ordered Sb1.5P1.5AsAl (R3m, No. 160) by PET-OMAD-S (machine-learned potential) -> atomic volume 28 Å3/atom